HSE06 predicts that the (001) surface of tetragonal Nb$_4$SrBaO$_{12}$ in P4/mmm (outermost layer half a plane of BaO$_2$, subsurface Nb$_2$O$_4$, from the bulk band edges) has an electron affinity χ of 3.48 eV.
r²SCAN+rVV10 predicts that the (110) surface of tetragonal In$_2$TeSe$_4$ in I4/m (outermost layer half a plane of Te, subsurface Se, from the bulk band edges) has an electron affinity χ of 4.06 eV.
HSE06 predicts that the (11-1) surface of monoclinic Sn$_2$Mg$_2$AsP$_3$ in C2 (outermost layer MgSnP$_2$, subsurface MgSnAsP, from the bulk band edges) has an electron affinity χ of 3.90 eV.
HSE06 predicts that the (110) surface of cubic Dy$_2$O$_3$ in Ia-3 (outermost layer DyO$_2$, subsurface O, from the bulk band edges) (remark: 4f levels left out) has an electron affinity χ of 0.50 eV.
HSE06 predicts that the (131) surface of Bi2TeO6 in Cmce (ending in 2 O over 3 O, from the bulk band edges) has an electron affinity χ of 4.63 eV.
r²SCAN+U gives the (11-1) surface of SrNiRuO6 in C2 (ending in 1.5 O (out of 2 O) over Ru, from the bulk band edges) an electron affinity χ of 5.46 eV.
r²SCAN+U predicts that the (110) surface of monoclinic CoZnSr$_3$O$_6$ in C2/c (outermost layer O, subsurface SrZn, O, Sr and O, from the bulk band edges) has an electron affinity χ of 2.84 eV.
r2SCAN predicts that the (001) surface of monoclinic VTiMnSe$_2$S$_2$ in Cm (outermost layer Se, subsurface TiS, from the bulk band edges) has an electron affinity χ of 4.61 eV.
HSE06 predicts that the (02-27) surface of rhombohedral Sc$_4$Ba$_3$O$_9$ in R-3m (outermost layer Ba (out of Sc4Ba3O9), subsurface Ba2Sc4O9 (out of Sc4Ba3O9) and Sc4Ba3O9, from the bulk band edges) has an electron affinity χ of -0.63 eV.
r2SCAN predicts that the (10-1) surface of SrO2 in C2/c (ending in O over Sr, from the bulk band edges) has an electron affinity χ of 1.22 eV.
r²SCAN+U predicts that the (100) surface of marinite Li$_2$MnS$_2$O$_8$ (outermost layer O (out of SO), subsurface S (out of SO) and O, from the bulk band edges) has an electron affinity χ of 3.66 eV.
HSE06 gives the (100) surface of olivine-type MgLiAsO$_4$ (outermost layer Mg, subsurface 2 O, from the bulk band edges) an electron affinity χ of 1.44 eV.
HSE06 gives the (010) surface of triclinic FeAg$_3$F$_8$ in P1 (outermost layer 2 F, subsurface 2 Ag, from the bulk band edges) an electron affinity χ of 6.38 eV.
HSE06 gives the (100) surface of monoclinic SrFe$_3$O$_{13}$P$_3$ in P2$_1$/m (outermost layer O, subsurface 2 O, from the bulk band edges) an electron affinity χ of 5.17 eV.
r2SCAN gives the (100) surface of orthorhombic ScCuBaSe$_3$ in Cmcm (outermost layer ScCuBaSe3, subsurface ScCuBaSe3, from the bulk band edges) an electron affinity χ of 3.21 eV.
HSE06 gives the (110) surface of tetragonal ZnAg$_2$SiO$_4$ in I-4 (outermost layer half a plane of AgZn, subsurface O, from the bulk band edges) an electron affinity χ of 4.54 eV.
HSE06 gives the (110) surface of SnGeS3 in P21/c (ending in Sn over S, from the bulk band edges) an electron affinity χ of 3.24 eV.
HSE06 gives the (001) surface of triclinic BaFe$_2$P$_2$O$_8$ in P1 (outermost layer half a plane of Ba, subsurface O, P and 3 O, from the bulk band edges) an electron affinity χ of 0.18 eV.
HSE06 gives the (01-12) surface of Rb5InPb8 in R-3m (ending in Rb (out of RbPb) over Pb (out of RbPb) and Rb, from the bulk band edges) an electron affinity χ of 1.91 eV.
HSE06 predicts that the (010) surface of orthorhombic WCaON$_2$ in Pmc2$_1$ (outermost layer O, subsurface Ca, from the bulk band edges) has an electron affinity χ of 3.12 eV.
HSE06 gives the (010) surface of beta-Ni$_2$P$_2$O$_7$ (outermost layer Ni, subsurface 2 O, from the bulk band edges) an electron affinity χ of 2.62 eV.
r2SCAN predicts that the (101) surface of tetragonal Sr$_3$SiO$_5$ in I4/mcm (outermost layer half a plane of O, subsurface O and Sr, from the bulk band edges) has an electron affinity χ of 0.38 eV.
r2SCAN predicts that the (10-11) surface of trigonal RhSrTeO$_6$ in P312 (outermost layer 2 O, subsurface Rh, from the bulk band edges) has an electron affinity χ of 5.21 eV.
HSE06 predicts that the (100) surface of orthorhombic CrScO$_3$ in Pnma (outermost layer 2 O, subsurface ScO, from the bulk band edges) has an electron affinity χ of 2.12 eV.
HSE06 predicts that the (001) surface of monoclinic Nb$_3$InO$_9$ in P2$_1$ (outermost layer 2 O, subsurface In, O and O, from the bulk band edges) has an electron affinity χ of 4.15 eV.
r2SCAN gives Ba(NO3)Cl (001) in Pnma (O-terminated, with N beneath, from the bulk band edges) an electron affinity χ of 3.34 eV.
HSE06 gives the (101) surface of orthorhombic Gd$_5$La$_3$O$_{12}$ in I2$_1$2$_1$2$_1$ (outermost layer O, subsurface GdO, La$_2$O$_2$, GdO, O and LaO$_2$, from the bulk band edges) an electron affinity χ of 0.17 eV.
HSE06 gives the (100) surface of monoclinic Zn$_2$Si$_2$AsP$_3$ in C2 (outermost layer half a plane of P, subsurface ZnSi, from the bulk band edges) an electron affinity χ of 4.18 eV.
HSE06 gives the (110) surface of thortveitite-type Mn2P2O7 in C2/m (ending in 2 O over Mn, from the bulk band edges) an electron affinity χ of 1.66 eV.
r²SCAN+U gives the (010) surface of kotoite-type Mn$_3$B$_2$O$_6$ (outermost layer O, subsurface B, 2 O and 3 Mn, from the bulk band edges) an electron affinity χ of 3.19 eV.
r2SCAN gives the (011) surface of orthorhombic CaCN$_2$ in Pnma (outermost layer N, subsurface CaC, from the bulk band edges) an electron affinity χ of 0.63 eV.
HSE06 predicts that the (101) surface of orthorhombic PdBa$_2$O$_3$ in Immm (outermost layer Ba, subsurface O, from the bulk band edges) has an electron affinity χ of 1.11 eV.